First-principles data

| crystal | space group | case | functional | remark | surface energy σ [J m⁻²] |
|---|---|---|---|---|---|
| O4SiSn(110) surface | I41/amd | t_film = 7.0 Å | rigid-ion Morse (force field) | - | 2.15 |
| InSb | Pmmn | (010) surface, 6.1 Å film | WC | doubtful: it includes the strain energy of another functional's geometry | 0.40 |
| Co2Ge2Y(100) surface | I4/mmm | t_film = 3.9 Å | DFT (PBE) | doubtful: it includes the strain energy of another functional's geometry | 1.62 |
| CHfTi(100) surface | Cmmm | t_film = 7.1 Å | MACE-MPA-0 (machine-learned potential) | - | 1.98 |